First-principles data

one Fe atom on free-standing pristine monolayer 1H-MoSe2 | RPBE on r2SCAN+rVV10 geometries (remark: the same calculation in r2SCAN+rVV10 missed its lab check) | maximum binding energy over all sites, relative to the free atom (positive = bound): 1.17 eV | relative energy of the permeation transition state (reference: isolated atom): -0.36 eV
CH$_{3}$C(CH$_{2}$)OH* dissociation to CH$_{3}$C(CH)OH* + H* on the RhAl(110) surface exposing both Al and Rh | r2SCAN+rVV10//rev-vdW-DF2 (remark: the same calculation in rev-vdW-DF2 missed its lab check) | forward activation barrier from the adsorbed reactant: 0.43 eV | transition-state energy relative to the gas-phase reactant: -0.86 eV
reaction H2* + Cl* → HCl* + H* on Si-terminated C49-TiSi2(021) (axes a < c < b) | optB88-vdW//rev-vdW-DF2 (remark: the same calculation in rev-vdW-DF2 missed its lab check) | E$_{act}$ vs. separately adsorbed reactants: 1.44 eV
cyclo[C(C)CCHCHCHCH] adsorbed on Mo(110) precovered with 10.7 O per nm², 1.12 nm² cell | rev-vdW-DF2 (remark: the layer has a lower arrangement that the search missed) | d$_{min}$(C–Mo), adsorbate C to surface Mo: 2.10 Å | maximum C–C bond distance in the adsorbate: 1.46 Å
bond-breaking step HCN* → CH* + N* on nitrogen-precovered ruthenium (0001), 5.9 N nm⁻², 1.02 nm² cell | optB88-vdW//rev-vdW-DF2 (remark: not checked against measurements) | surface reaction energy ΔE, each adsorbate in its own cell: -0.29 eV
diamond (carbon), substitutional Be impurity (Be$_\text{C}$), net spin 2 μB at charge 0 and 1 μB at charge -1 | hybrid DFT (HSE06) (remark: the spin is unsure; the carrier changes its orbital on the way; such barriers missed their lab check, and real ones can be far lower) | hole capture barrier from Marcus theory (initial charge state -1): 0.66 eV
dissociative electron capture by gaseous FeOCl$_{2}$ to give FeCl$_{2}$ + O⁻ | r2SCAN-D4//ωB97X-D3(BJ) (remark: not checked against measurements) | thermochemical threshold at 0 K: 1.76 eV
gas-phase dissociation AlMe2(dmp) → AlMe(dmp) + CH3, dmp: 3-dimethylaminopropyl | PBE0-D3(BJ)//ωB97X-D3(BJ) (remark: not checked against measurements) | energy required to break the bond at T = 0 K: 3.50 eV
rock-salt ZrN(001) / bcc Mo(110) junction, listed from the bottom up, matched at 4:6 surface cells, strained by up to 1.5%, each crystal's close-packed rows turned from the last one's by 11° | DFT (r2SCAN) (remark: an idealized interface) | net QTAIM charge per unit area of the lower ZrN: 1.2 e/nm² | Bader charge transfer per unit area, top Mo (positive when this Mo donates electrons): -1.2 e/nm²
Ni substituting for Sc at the Σ5 (210)[001] symmetric tilt grain boundary in L12 Al3Sc, one solute atom per 1.12 nm² | DFT (PBEsol) (remark: not checked against measurements) | ΔW$_{sep}$ per solute atom (Rice-Wang), solute at the most stable site of either fracture surface, negative for embrittlement: 0.00 eV
wurtzite ZnO in P63mc, Cu on Zn's site next to N on O's site, charge +2, spin 1, about Cs symmetry, nucleus: O with 1 Cu at 1.85 Å and 3 Zn at 1.96 to 2.00 Å, 2.99 Å from the atom with the most spin, mean of 2 alike | DD-PBE0 on HSE06 geometries | isotropic ¹⁷O HFCC: -10.9 MHz | ¹⁷O axial hyperfine parameter b with A∥ = a + 2b: -6.71 MHz | oxygen-17 quadrupole coupling constant (QCC): -1.12 MHz | N↑ − N↓ in the atom's Voronoi cell: 0.071 electrons
S adatom on freestanding monolayer 1T-PtS$_{2}$ | hybrid DFT (HSE06) (remark: depends on the cell's size; a hybrid suits the metal reservoir poorly; not checked against measurements) | E$_{f}$ (q = 0) vs. α-S: 0.73 eV | E^f(q = 0) at the Pt-rich limit: 1.44 eV | E^f(q = 0) at the S-rich limit: 0.73 eV
180° domain wall on (010) in ferroelectric orthorhombic Pca2_1 HfO$_{2}$ with Y substituted for Hf at the wall, with the tetragonal pattern kept and the polar layers in register, charge -1, defect at (0, 0, 0) of the non-polar parent's cell, one defect per 53 Å² of wall, wall moving with oxygen staying in its cation tetrahedron | r2SCAN on r2SCAN+rVV10 geometries (remark: not checked against measurements) | barrier to domain-wall motion in the defect-free reference, same wall area: 0.282 eV
P42/nmc tetragonal Hf$_{0.5}$Zr$_{0.5}$O$_{2}$ containing 3.12% tellurium on the metal sites, stress-free, one quasi-random Zr16Hf15TeO64 cell | r2SCAN+rVV10 | volume/cation: 33.53 Å³
anatase TiO$_{2}$:Zn (1 Zn replacing Ti, 1 O vacancy, 16-formula-unit cell), lowest arrangement found, stress-free, space group Pm, the ideal anatase cell's axes a ≤ b | r2SCAN+rVV10 (remark: not checked against measurements; the cell is polar, so this may be a frozen ferroelectric's response; includes local shifts around the defects) | P$_{ion}$ (formal charges): 2.3 μC/cm2
molecularly adsorbed 1,3-cyclopentadiene on Rh(111) | RPBE//rev-vdW-DF2 (remark: the same calculation in rev-vdW-DF2 missed its lab check on binding energies) | harmonic Gibbs free energy of adsorption at 10 Pa and 200 °C: 0.55 eV | harmonic Gibbs free energy of adsorption at 10 Pa and 300 °C: 0.83 eV | harmonic Gibbs free energy of adsorption at 10 Pa and 400 °C: 1.11 eV
dipolar dissociation (DD) channel e + Sc(SiH$_{3}$)Cl$_{2}$ → Cl⁻ + [Sc(SiH$_{3}$)Cl]⁺ + e (gas phase, rearranged cation) | CCSD(T)//ωB97X-D3(BJ) (remark: not checked against measurements) | thermochemical threshold at 0 K: 8.40 eV
Cu (copper) in Fm-3m, W diffusion by exchange with a vacancy, on Cu's site, paired with a vacancy of Cu | optB86b-vdW on r2SCAN geometries (remark: the same calculation in r2SCAN missed its lab check on differences between solutes) | activation energy for diffusion including vacancy formation, thermal equilibrium vacancies: 2.18 eV | Q at fixed vacancy concentration: 1.04 eV
formation of [CoF$_{3}$(H$_{2}$O)$_{2}$]⁻ from [CoF$_{2}$(H$_{2}$O)$_{4}$] and F⁻ in aqueous solution with release of 2 H$_{2}$O | r2SCAN-D4/SMD//B3LYP-D4 with no outer waters (remark: the same calculation in ωB97M-V/SMD missed its lab check; the method's mean absolute error on like measurements is 8.8 log units) | log₁₀ K$_{bind}$ (25 °C): 11.4
fourth transition state in the aqueous cleavage of the Si-O bond of Si(OSiH3)(OH)2-OSiH3 (a cluster model of SiO2) by NH3, 3 further explicit waters, etchant at 1 mol/L, associative path; at this point: Si-O breaks | B3LYP-D4/C-PCM | length of the Si–O bond to the leaving group: 2.196 Å | imag. freq. (abs. value): 75 cm⁻¹
non-crystalline InGaZnO$_{4}$, O atom (bonded to 1 In, 1 Ga and 1 Zn; to 1 In, 1 Ga and 2 Zn without the defect; 2.93 Å from the defect) at an O vacancy (charge +2; the missing O was bonded to 1 Ga and 2 Zn; nearest metals Zn at 2.3 Å, Zn at 3.0 Å, Ga at 3.4 Å, Zn at 3.5 Å and Ga at 3.6 Å) | DFT (r2SCAN) (remark: such values missed their lab check; a learned potential made the glass; includes a lasting rearrangement of the glass) | ¹⁷O quadrupole coupling constant (C_Q): 2.82 MHz | quadrupole asymmetry parameter η: 0.85
gas-phase reaction AlCl → Al + Cl | r2SCAN+rVV10//PBE0-D3(BJ) (remark: not checked against measurements) | heat of reaction, ΔH, at 298 K: 501.5 kJ mol⁻¹
3R-MoS2 in R3m, Al on Mo's site, in the growth that favours it most, with chemical potentials relative to the elements of -3.15 eV for Al and -2.97 eV for Mo | r2SCAN+rVV10 with HSE06 band edges (remark: an unsure finite-size correction; not checked against measurements) | ΔE$_{f}$(q = -3) with the Fermi energy at the VBM: 5.86 eV
AlN(0001) having three Al–NH$_{2}$ and one Al–NH$_{3}$ per four top-layer Al atoms, with 3.0 Al–NH$_{2}$ per nm² then converted to Al–Cl, 1.00 nm² cell | r2SCAN+rVV10 (remark: the polar slab has an unscreened field) | back-bond scission count per cell: 0.0